DFT results

Compound & Case & Functional & Remark & +4/+2 trap level above the valence band edge of amorphous In$_2$O$_3$ [eV] \\
\hline
Si on In's site with added H near the interface of amorphous HfO2 on amorphous In2O3 & 3.1 Å into the amorphous In2O3 from interface 1 & r2SCAN & one site in one model; the glass itself may hold the carrier; includes a wider rearrangement of the stack; the same calculation in HSE06 missed its lab check & 0.60 \\